chalcopyrite LiInTe2, Sb-for-Te substitution by the study of a defect (r²SCAN+rVV10, against HSE06's band edges) → E_f(defect) at EF = (EV + EC)/2 for the most favorable chemical potentials 1.01 eV
ordered AcGa0.5Al0.5O3 (Fm-3m), vanadium-for-Ga substitution by the study of a defect (r²SCAN, against HSE06's band edges) → E_f(defect) at EF = (EV + EC)/2 for the most favorable chemical potentials -0.06 eV
α-Al4SiC4, Be-for-Al substitution by the study of a defect (r²SCAN, against HSE06's band edges) → E_f(defect) at EF = (EV + EC)/2 for the most favorable chemical potentials 0.94 eV
ScAlO3 perovskite (Pnma), Cl interstitial defect by the study of a defect (r²SCAN+rVV10, against HSE06's band edges) → E_f(defect) at EF = (EV + EC)/2 for the most favorable chemical potentials 9.52 eV, mid-gap formation enthalpy ΔHf of the Cl interstitial (Δμ_Cl = 0 relative to the element) 8.32 eV
CdSiN2 (Pna21), C on N's site by the study of a defect (r²SCAN, against HSE06's band edges) → E_f(defect) at EF = (EV + EC)/2 for the most favorable chemical potentials 3.64 eV
Sr3Al2O5F2 (I4/mmm), Cu interstitial defect by the study of a defect (r²SCAN, against HSE06's band edges) → E_f(defect) at EF = (EV + EC)/2 for the most favorable chemical potentials 4.66 eV, mid-gap formation enthalpy ΔHf of the Cu interstitial (Δμ_Cu = 0 relative to the element) 4.66 eV
B3As2P (Cmc21), H interstitial defect by the study of a defect (r²SCAN, against HSE06's band edges) → E_f(defect) at EF = (EV + EC)/2 for the most favorable chemical potentials 2.87 eV
2H-SiC (P63mc), B-for-C substitution by the study of a defect (r²SCAN+rVV10, against HSE06's band edges) → E_f(defect) at EF = (EV + EC)/2 for the most favorable chemical potentials 1.31 eV
KNi2AlO6 (P-31m), Co on Ni's site by the study of a defect (r²SCAN, against HSE06's band edges) → E_f(defect) at EF = (EV + EC)/2 for the most favorable chemical potentials 0.72 eV
In6WO12 (R-3), Cd-for-In substitution by the study of a defect (r²SCAN, against HSE06's band edges) → E_f(defect) at EF = (EV + EC)/2 for the most favorable chemical potentials 1.57 eV
Ca2ZnAs2 (Cmc21), interstitial H by the study of a defect (r²SCAN+rVV10, against HSE06's band edges) → E_f(defect) at EF = (EV + EC)/2 for the most favorable chemical potentials 1.28 eV
Se33S4 (C2), H interstitial defect by the study of a defect (r²SCAN+rVV10, against HSE06's band edges) → E_f(defect) at EF = (EV + EC)/2 for the most favorable chemical potentials 1.13 eV
ZnGaAlGeN4 (P21), Cu-for-Ga substitution by the study of a defect (r²SCAN, against HSE06's band edges) → E_f(defect) at EF = (EV + EC)/2 for the most favorable chemical potentials 3.76 eV
InGaN2 (P-4m2), Si on Ga's site by the study of a defect (r²SCAN, against HSE06's band edges) → E_f(defect) at EF = (EV + EC)/2 for the most favorable chemical potentials -0.74 eV
K2PbSnBr2Cl4 (P21/c), S-for-Cl substitution by the study of a defect (r²SCAN+rVV10, against HSE06's band edges, with one trapped carrier's self-interaction removed) → E_f(defect) at EF = (EV + EC)/2 for the most favorable chemical potentials 0.03 eV
TiSi5O12 (C2), H interstitial defect by the study of a defect (r²SCAN, against HSE06's band edges) → E_f(defect) at EF = (EV + EC)/2 for the most favorable chemical potentials 1.01 eV
BeAl35C26As (Cm), H interstitial defect by the study of a defect (r²SCAN, against HSE06's band edges) → E_f(defect) at EF = (EV + EC)/2 for the most favorable chemical potentials 1.12 eV
Ag3TaTe3Se (Pmn21), H interstitial defect by the study of a defect (r²SCAN, against HSE06's band edges) → E_f(defect) at EF = (EV + EC)/2 for the most favorable chemical potentials 1.34 eV
CaZn2WN4 (Pbca), C-for-N substitution by the study of a defect (r²SCAN, against HSE06's band edges) → E_f(defect) at EF = (EV + EC)/2 for the most favorable chemical potentials 2.66 eV
HfNH (Pnma), C on N's site by the study of a defect (r²SCAN, against HSE06's band edges) → E_f(defect) at EF = (EV + EC)/2 for the most favorable chemical potentials 1.22 eV
antiferrodistortive SrTiO3, Rb-for-Sr substitution by the study of a defect (r²SCAN, against HSE06's band edges, with one trapped carrier's self-interaction removed) → E_f(defect) at EF = (EV + EC)/2 for the most favorable chemical potentials 0.81 eV
SrIn2P2 (R-3m), H interstitial defect by the study of a defect (r²SCAN, against HSE06's band edges) → E_f(defect) at EF = (EV + EC)/2 for the most favorable chemical potentials 1.60 eV
CsVO2(SO4) (Pbcm), N-for-O substitution by the study of a defect (r²SCAN, against HSE06's band edges) → E_f(defect) at EF = (EV + EC)/2 for the most favorable chemical potentials 3.58 eV
MgGeP2 (Pna21), Li-for-Mg substitution by the study of a defect (r²SCAN, against HSE06's band edges) → E_f(defect) at EF = (EV + EC)/2 for the most favorable chemical potentials 0.70 eV
Sn4Nb8W5O39 (P4), N on O's site by the study of a defect (r²SCAN, against HSE06's band edges, with one trapped carrier's self-interaction removed) → E_f(defect) at EF = (EV + EC)/2 for the most favorable chemical potentials 2.50 eV
Be3Se2S (Cmc21), P-for-Se substitution by the study of a defect (r²SCAN+rVV10, against HSE06's band edges, with one trapped carrier's self-interaction removed) → E_f(defect) at EF = (EV + EC)/2 for the most favorable chemical potentials 0.15 eV
Ca13Bi3Se4I9 (R3), Na-for-Ca substitution by the study of a defect (r²SCAN, against HSE06's band edges, with one trapped carrier's self-interaction removed) → E_f(defect) at EF = (EV + EC)/2 for the most favorable chemical potentials 0.14 eV
MoSeBr (F-43m), H interstitial defect by the study of a defect (r²SCAN+rVV10, against HSE06's band edges) → E_f(defect) at EF = (EV + EC)/2 for the most favorable chemical potentials 2.06 eV
Zn3BePoTe3 (R3m), H interstitial defect by the study of a defect (r²SCAN+rVV10, against HSE06's band edges) → E_f(defect) at EF = (EV + EC)/2 for the most favorable chemical potentials 0.96 eV
GeTa2O6 (Cc), N on O's site by the study of a defect (r²SCAN, against HSE06's band edges, with one trapped carrier's self-interaction removed) → E_f(defect) at EF = (EV + EC)/2 for the most favorable chemical potentials 1.76 eV
CaCd3S4 (Pm-3m), H interstitial defect by the study of a defect (r²SCAN, against HSE06's band edges) → E_f(defect) at EF = (EV + EC)/2 for the most favorable chemical potentials 0.81 eV
MgGaGeN3 (P3m1), C-for-N substitution by the study of a defect (r²SCAN, against HSE06's band edges, with one trapped carrier's self-interaction removed) → E_f(defect) at EF = (EV + EC)/2 for the most favorable chemical potentials 0.39 eV